Computed values

| Compound | Space group | System | Functional | Share of the lattice thermal conductivity that is tunnelling between modes at 300 K by the Boltzmann equation in a learned potential [%] | Share of the heat-carrying phonons' scattering that is by four-phonon collisions at 300 K by the Boltzmann equation in a learned potential [%] | Free path beyond which half of the heat is carried at 300 K by the Boltzmann equation in a learned potential [nm] | Lattice thermal conductivity along a at 300 K by the Boltzmann equation in a learned potential [W/(m K)] | Lattice thermal conductivity along b at 300 K by the Boltzmann equation in a learned potential [W/(m K)] | Lattice thermal conductivity along c at 300 K by the Boltzmann equation in a learned potential [W/(m K)] | expt. |
|---|---|---|---|---|---|---|---|---|---|---|
| monoclinic SiPN<sub>3</sub> | P2<sub>1</sub>, #4 | temperature: 300 | Boltzmann equation in PET-MAD, on a structure that the potential relaxed and DFT didn't | 0.13 | 5.5 | 257.7 | 92.72 | 103.99 | 91.96 | - |
| stannite ZnCu2GeS4 | I-42m | temperature: 300 | Boltzmann equation in PET-MAD, on a structure that the potential relaxed and DFT didn't | 2.02 | 17.7 | 146.7 | 7.60 | 7.60 | 7.30 | - |
| YScO3 | Pnma | temperature: 300 | Boltzmann equation in PET-MAD, on a structure that the potential relaxed and DFT didn't | 12.42 | 6.2 | 23.5 | 3.74 | 4.80 | 5.02 | YScO3 (cubic sesquioxide, Ia-3): thermal conductivity = 4.1 W/(m K) (single crystal, undoped) |
| wadeite-type Rb<sub>2</sub>HfSi<sub>3</sub>O<sub>9</sub> | - | temperature: 300 | Boltzmann equation in PET-MAD, on a structure that the potential relaxed and DFT didn't | 36.11 | 21.0 | 2.5 | 0.91 | 0.91 | 1.07 | - |
| rhombohedral Mg<sub>3</sub>WO<sub>6</sub> | R-3, #148 | temperature: 300 | Boltzmann equation in PET-OMat, on a structure that the potential relaxed and DFT didn't | 21.76 | 6.7 | 17.6 | 3.34 | 3.34 | 3.19 | - |
| tetragonal Zn<sub>2</sub>SiTe<sub>4</sub> | I-4, #82 | temperature: 300 | Boltzmann equation in PET-MAD, on a structure that the potential relaxed and DFT didn't | 0.78 | 7.2 | 83.6 | 6.32 | 6.32 | 4.67 | - |
| monoclinic SrLaAl<sub>3</sub>O<sub>7</sub> | P2<sub>1</sub>, #4 | temperature: 300 | Boltzmann equation in PET-MAD, on a structure that the potential relaxed and DFT didn't | 18.43 | 4.7 | 43.5 | 2.78 | 3.24 | 2.70 | - |
| cubic In<sub>4</sub>SnS<sub>4</sub> | Pa-3, #205 | temperature: 300 | Boltzmann equation in PET-MAD, on a structure that the potential relaxed and DFT didn't | 4.95 | 7.7 | 225.0 | 3.30 | 3.30 | 3.30 | - |